DFT results

* ScCoTiSi2 [C2/m], Mn substituting for Co, 1 in 6: HSE density of states within about 0.4 eV of the Fermi energy 0.345 states/eV per atom
* enargite-type Cu3SbS4: GGA-PBEsol density of states within about 0.4 eV of the Fermi energy 0.335 states/eV per atom
* CaPt4Si2 [P42/mnm, tetragonal], neutral interstitial silicon (Si_i), 28-atom cell: GGA-PBEsol density of states within about 0.4 eV of the Fermi energy 0.360 states/eV per atom
* U2CuAuSn2 [P-6m2, hexagonal], tin-site gallium (Ga_Sn) (next to 2 Au, 3 Cu and 6 U), 25% Ga: PBEsol+SOC density of states within about 0.4 eV of the Fermi energy 1.563 states/eV per atom, total spin moment ms of the cell 8.654 μB, maximum local spin moment 1.996 μB, magnitude of the largest atomic orbital magnetic moment 1.070 μB